[AM05] Mn12Si3Ge (space group Pm-3m) (remark: doubtful: it includes the strain energy of another functional's geometry): heat of formation = -0.35 eV per atom
[PET-OMat-S (machine-learned potential)] PdSe2 (space group Pa-3): heat of formation = -0.27 eV per atom